{"formula": "gaseous SbCl2(SMe)", "case": "name: dichloro(methanethiolato)antimony", "xc": "binary-encounter-Bethe (BEB) theory on Hartree-Fock orbitals with an ωB97M-V threshold", "remark": "not checked against measurements", "total electron-impact ionization cross section at 70 eV [Å²]": 16.9, "total electron-impact ionization cross section at 100 eV [Å²]": 16.0, "total electron-impact ionization cross section at 200 eV [Å²]": 12.1, "total electron-impact ionization cross section at 500 eV [Å²]": 6.83, "total electron-impact ionization cross section at 1000 eV [Å²]": 4.07}
{"formula": "amorphous In-Ga oxide (In:Ga = 3:1)", "case": "O atom (of those within 4 Å) whose 1s level changes most at an O vacancy (charge +2)", "xc": "r2SCAN ΔSCF", "remark": "not checked against measurements; a learned potential made the glass; without the cell's charged background, about 0.2 eV higher per unit of positive charge; some sites include a lasting rearrangement of the glass", "core-level O 1s binding-energy shift (relative to its element's mean in the defect-free film, mean over 16 sites) [eV]": 0.39, "core-level O 1s binding-energy shift (relative to its element's mean in the defect-free film, lowest of 16 sites) [eV]": -0.10, "core-level O 1s binding-energy shift (relative to its element's mean in the defect-free film, highest of 16 sites) [eV]": 1.10, "core-level O 1s binding-energy shift (relative to its element's mean in the defect-free film, mean over the 5 sites where it's bonded to 2 In and 1 Ga) [eV]": 0.32, "core-level O 1s binding-energy shift (relative to its element's mean in the defect-free film, mean over the 4 sites where it's bonded to 3 In and 1 Ga) [eV]": 0.27, "core-level O 1s binding-energy shift (relative to its element's mean in the defect-free film, mean over the 4 sites where it's bonded to 4 In) [eV]": 0.32}
{"formula": "α-cristobalite SiO2(101) with 4.9 single silanols per nm²", "case": "band of the wag of SiH2 bonded to I and O (mixed with the bend of OH bonded to Si; one mode per cell) at the reacting site before the step O-SiH2I* + H2O → O-SiH2(OH)* + HI (earlier: SiH2I2 binds at O-H and loses I as HI), 1.6 nm² cell", "xc": "DFT (PBEsol)", "remark": "not checked against measurements; rough, from few k-points", "infrared intensity (per cell, summed over both in-plane directions) [km/mol]": 510}
{"formula": "reaction MoH2Cp2* + O* → MoH2(cyclo[CCHCHCHCH])(Cp)* + OH* on Mo(110) precovered with 11.4 O per nm²", "case": "1.75 nm² cell", "xc": "optB88-vdW//rev-vdW-DF2", "remark": "the same calculation in rev-vdW-DF2 missed its lab check on clean surfaces' barriers; the layer rearranges into a lower form than its reference; the layer has a lower arrangement that the search missed; the layer rearranges into a higher form than its reference, and a lower one may exist", "activation barrier from the separately adsorbed reactants [eV]": 1.36}
{"formula": "MFM capacitor at V = 0 (film: Pca21 Hf0.5Zr0.5O2 (111), both electrodes: Ru (0001))", "case": "6 cation planes thick, ordered alloy, hcp Ru strained to fit the film, abrupt single-domain model, polarization counted from cubic fluorite, with W in place of all the outermost cations and 1 O added for each outermost cation at its top interface, polarized away from the top interface", "xc": "r2SCAN+rVV10", "remark": "not checked against measurements; the film became distorted at an interface", "out-of-plane zero-field polarization of the structure in the film's middle (counted from cubic fluorite) [μC/cm²]": 34.7, "electric displacement field in the film's middle [μC/cm²]": 35.4, "out-of-plane strain in the film's middle (relative to the bulk at the same in-plane lattice) [%]": 0.1, "mean out-of-plane polar cation-anion offset in the bulk [Å]": 0.17}
{"formula": "monoclinic HfO2", "case": "Ti in an interstitial position (Ti_i), charge +3, spin 1/2, about C1 symmetry, nucleus: O with 1 Ti at 1.97 Å and 3 Hf at 2.14 to 2.23 Å, 1.97 Å from the atom with the most spin", "xc": "hybrid DFT (HSE06)", "isotropic ¹⁷O hyperfine coupling a [MHz]": 2.10, "axial ¹⁷O hyperfine coupling b (A∥ = a + 2b) [MHz]": -4.07, "quadrupole coupling eQVzz/h of ¹⁷O [MHz]": -1.36, "field-gradient asymmetry η": 0.31, "net spin on the atom (in its Voronoi cell) [electrons]": 0.025, "net p spin on the atom (in its PAW sphere) [electrons]": 0.004}
{"formula": "wurtzite GaN with Zn on 2.08% of the cation sites and O on 2.08% of the anion sites", "case": "stress-free, one quasi-random Ga47ZnN47O cell", "xc": "hybrid DFT (HSE06)", "remark": "not checked against measurements", "longitudinal sound speed along c at open circuit [km/s]": 8.12}
{"formula": "reaction Ru(CH3)Cp(CO)2(g) + 8 O2(g) → Ru(s) + 6 CO2(g) + 2 CO(g) + 4 H2O(g)", "xc": "optB88-vdW//rev-vdW-DF2", "remark": "this method missed its lab check, putting depositions too far uphill", "electronic reaction energy [eV]": -31.97, "reaction free energy with each gas at 1 bar (200 °C) [eV]": -33.66, "reaction free energy with each gas at 1 bar (300 °C) [eV]": -34.03, "reaction free energy with each gas at 1 bar (400 °C) [eV]": -34.41}
{"formula": "gaseous AlHI2", "xc": "PBE0-D3(BJ)", "Al-H distance (centre to ligand) [Å]": 1.568, "Al-I distance (centre to ligand) [Å]": 2.459, "intrinsic atomic orbital charge on the central Al [e]": 0.57, "Bader charge on the central Al [e]": 2.17}
{"formula": "adsorbate-free Ni (100) facet", "case": "surface Ni atom (bonded to 12 Ni; 1.7 Å below the surface's top heavy atom; one of 16 alike)", "xc": "RPBE ΔSCF on r2SCAN+rVV10 geometries", "remark": "its calibration, in a metal, may not carry over; about the mean of a spin-split line", "core-level Ni 2p3/2 binding energy (from the Fermi level, calibrated to one measured line) [eV]": 852.10}
{"formula": "reaction CNH2* → CNH* + H* on Si-terminated ZrSi2(021) (axes c < a < b)", "xc": "RPBE//rev-vdW-DF2", "activation barrier from the adsorbed reactant [eV]": 0.81}
{"formula": "PbTiO3 crystallized in a perovskite lattice", "case": "stress-free, space group P4mm, pseudocubic axes a ≤ b ≤ c, single domain at 0 K and fixed strain", "xc": "DFT-LDA", "remark": "the same calculation in r2SCAN+rVV10 missed its lab check; functionals give different forms of the perovskite cell; the cell is polar, so this may be a frozen ferroelectric's response", "static permittivity along a": 170, "static permittivity along b": 170, "static permittivity along c": 32.1}
{"formula": "Si(100)-(2×1):H, one H per surface dimer atom", "case": "reaction Si-H* + SiMe3(NEt2) → Si-SiMe3* + HNEt2 (ligand exchange on a hydrogen-ended surface), 1.18 nm² cell", "xc": "RPBE//r2SCAN+rVV10", "remark": "not checked against measurements", "activation barrier (from the adsorbed state) [eV]": 1.57, "transition-state energy (relative to the separated reactants) [eV]": 2.01, "reverse barrier (from the adsorbed products) [eV]": 1.54, "overall barrier (largest rise from any state to a later one, desorption included) [eV]": 2.01}
{"formula": "surface step WBr* + H* → W* + HBr* over Si-terminated WSi2(112) (tetragonal phase)", "xc": "harmonic transition-state theory on RPBE//rev-vdW-DF2", "remark": "no saddle was found on the path", "log10 of the forward rate constant in s⁻¹ (200 °C, per site at unit coverages)": -16.7, "log10 of the forward rate constant in s⁻¹ (300 °C, per site at unit coverages)": -11.3, "log10 of the forward rate constant in s⁻¹ (400 °C, per site at unit coverages)": -7.4}
{"formula": "gaseous TaClBr4", "case": "name: tetrabromochlorotantalum", "xc": "ωB97X-D3(BJ)", "Hirshfeld charge on the Ta atom [e]": 0.50, "Hirshfeld charge on the Cl atom [e]": -0.15, "least positive Hirshfeld charge on one Br atom [e]": -0.14, "most positive Hirshfeld charge on one Br atom [e]": -0.07}
{"formula": "amorphous WO3 slab with a surface OH density of 4.1 per nm², modeling the native oxide on tungsten", "case": "HfCl4 adsorbed on a full inhibitor layer of (dimethylamino)trimethylsilane (bound by SiMe3(NMe2) + H* → SiC3H9* + C2H7N; 2.7 per nm²), 1.46 nm² cell", "xc": "ωB97M-V//r2SCAN+rVV10", "remark": "not checked against measurements; one patch of a glass that a learned potential made", "molecular adsorption energy (negative if bound) [eV]": -0.48}